First-principles data

CoAuSn4 in P4/mmm, (101) surface, 3.7 Å film
functional: r2SCAN
work function: 4.37 eV

trigonal HfTi2Te6 in #162, 2D form, 1L
functional: rev-vdW-DF2
remark: doubtful
work function: 4.91 eV

tetragonal MgNbCo2(110) slab in #123, 4.3 Å thick film
functional: r2SCAN
remark: doubtful
work function: 4.09 eV

triclinic InSnSe3(001) slab in #2, 14.4 Å thick film
functional: r2SCAN
work function: 5.27 eV

rhombohedral Ti2PdN(11-20) slab in #166, 5.9 Å thick film
functional: PBEsol
work function: 3.51 eV

tetragonal ordered CoIn0.2Al0.8(101) slab in #123, 11.1 Å thick film
functional: HISS
remark: doubtful
work function: 4.07 eV

orthorhombic ScIrGa(100) slab in #62, 9.5 Å thick film
functional: HISS
work function: 3.21 eV

CrMn2Ni in P4/mmm, (110) surface, 6.1 Å film
functional: r2SCAN
remark: doubtful
work function: 4.88 eV

CuBi in Pmma, sheet, 1 layer
functional: HSE06+D3(BJ)
work function: 4.02 eV

hexagonal Ta2RuAl3(10-10) slab in #194, 13.3 Å thick film
functional: HSE06
work function: 4.14 eV

tetragonal TiMoSn(110) slab in #139, 6.7 Å thick film
functional: r2SCAN+D3(BJ)
work function: 4.47 eV

cubic Mn2CoSn(110) slab in #216, 4.2 Å thick film
functional: HSE06
remark: doubtful
work function: 4.09 eV

tetragonal FeCoSn4(100) slab in #97, 9.5 Å thick film
functional: HSE06
remark: doubtful: the cells may be in different spin or electronic states, so their differences needn't come from the stated change
work function: 4.47 eV

rhombohedral Pd3Te2(0001) slab in #155, 10.6 Å thick film
functional: r2SCAN+rVV10
work function: 5.13 eV

Ti8Zn in I4/mmm, (001) surface, 3.9 Å film
functional: PBEsol
work function: 3.80 eV

hexagonal Pd6SnTe2(10-10) slab in #189, 6.4 Å thick film
functional: HSE06
work function: 4.57 eV